Computed values

| Crystal | Case | Theory | Remark | O 1s binding energy shift without final-state effects, relative to the O average in the defect-free film [eV] | Initial-state contribution to the O 1s binding energy shift, referenced to the same atom with no defect present [eV] |
|---|---|---|---|---|---|
| amorphous phase of InGaZnO$_4$ (3 K/ps quench) | O atom (bonded to 1 In, 1 Ga and 1 Zn; 3.16 Å from the defect) at an O vacancy (charge 0; the missing O was bonded to 3 In and 1 Zn; nearest metals In at 1.4 Å, In at 2.0 Å, In at 2.7 Å, Zn at 2.7 Å and Ga at 3.1 Å) | DFT (r2SCAN) | not checked against measurements; a learned potential made the glass; it may ionize in a larger cell; with the core hole its sign may differ | -0.16 | -0.01 |